Calculated properties

Within r²SCAN+rVV10, RhAuBi6 (space group R-3) is found to have a volume of 28.0 A^3/atom.